DFT results

Pt2Ag7Au2 (space group C2/m, monoclinic) was studied in r²SCAN, where its NN Ag–Ag separation equals 2.71 Å, its NN Pt–Pt separation equals 2.75 Å, its first-neighbor distance r(Pt–Ag) equals 2.76 Å, its first-neighbor distance r(Ag–Au) equals 2.79 Å and its NN Au–Au separation equals 2.79 Å.
Within r²SCAN, Mg3Sn7 (space group C2/m, monoclinic) is found to have a first-neighbor distance r(Mg–Sn) of 3.14 Å and a NN Sn–Sn separation of 3.19 Å.
Within r²SCAN, Y2TiCo16 (space group R3m, rhombohedral) is found to have a first-neighbor distance r(Ti–Co) of 2.36 Å, a NN Co–Co separation of 2.37 Å and a first-neighbor distance r(Y–Co) of 2.95 Å.
Within r²SCAN+U, Rb2MoOF5 (space group I4mm) is found to have a first-neighbor distance r(Mo–O) of 1.70 Å, a first-neighbor distance r(Mo–F) of 1.97 Å and a first-neighbor distance r(Rb–F) of 2.99 Å.